With DFT-LDA, we obtain for the Ni-Au-In compound NiAuIn4 (P4/mmm) a volume of 20 Å³/atom.

With r²SCAN, we obtain for Zn2SnO4 (zinc tin oxide) (Pbam) a volume of 12 Å³/atom.

With r²SCAN, we obtain for InAl2PAs2 (P3m1) (+1% uniaxial strain along [0001]) a volume of 24 Å³/atom.

With r2SCAN-L, we obtain for the Ta-W-Al compound Ta2WAl (Fm-3m) a volume of 17 Å³/atom.

With r2SCAN-L, we obtain for Sr3SSe2 (Immm) a volume of 30 Å³/atom.

Calculations on CoCuCrS4 (cobalt copper chromium sulfide) (P222) with rVV10 yield a volume of 20 Å³/atom.

Calculations on Hf4In2CO (P-3m1) with r²SCAN yield a volume of 17 Å³/atom.

Calculations on PdB (P4/nmm) with rSCAN yield a volume of 11 Å³/atom.

Calculations on Pd5Pt3Si4 (palladium platinum silicide) (I-42m) with GGA-PBEsol yield a volume of 15 Å³/atom.

Calculations on In2Al2N3As (Pm) with HSE12s yield a volume of 15 Å³/atom.

Calculations on RbNa2As (rubidium sodium arsenide) (Fm-3m) with r²SCAN yield a volume of 26 Å³/atom.

Calculations on Sn2GeSi (Pmm2) (-0.75% biaxial strain in the (001) plane) with GFN1-xTB (tight binding) yield a volume of 27 Å³/atom.

Calculations on ScTiCu4SiAl (P4/mmm) with rMS-RPBEl yield a volume of 14 Å³/atom.

Calculations on RbNaIn2Si2 (rubidium sodium indium silicide) (P4mm) with r²SCAN yield a volume of 29 Å³/atom.

Calculations on the Co-Pb compound CoPb2 (I4/mcm) with SevenNet-0 (machine-learned potential) yield a volume of 21 Å³/atom.

With AM05, we obtain for the La-Sc-Zn compound LaSc2Zn (P4/mmm) a volume of 23 Å³/atom.

Calculations on W3NbSi8 (P4/mmm) with GGA-PBEsol yield a volume of 14 Å³/atom.

With HISS+SOC, we obtain for the W-Mo-Ru-Cu compound WMoRuCu (Pmm2) a volume of 14 Å³/atom.

With r2SCAN+SOC, we obtain for the Nb-Ga compound Nb5Ga (Cmmm) a volume of 17 Å³/atom.

With HSE, we obtain for La2Rh4NiPdB2 (I4/mmm) a volume of 15 Å³/atom.

With HSE, we obtain for Ta4Ni5Ir3 (C2/m) a volume of 14 Å³/atom.

With HSE, we obtain for the Hf-Nb-Au-In compound HfNb3AuIn (P1) a volume of 19 Å³/atom.

With HSE, we obtain for Tl2AsBi (I-42d) a volume of 35 Å³/atom.

With HSE, we obtain for Ba2N2F (C2/c) (+2% biaxial strain in the (001) plane) a volume of 21 Å³/atom.